Computed values

Compound	Space group	Functional	Result
AgGaBr4	C2	PBEsol	average electronic part of the relative permittivity 3.634; orientationally averaged refractive index in the long-wavelength limit 1.906
Zr2Sn	Cmmm	AM05	calculated E_gap 0.00 eV
rhombohedral lanthanum copper arsenide (LaCuAs2)	No. 166	r2SCAN	formation energy -0.63 eV per atom
orthorhombic ordered Hf1.5Ti0.5Pb	No. 42	HSE06	calculated E_gap 0.00 eV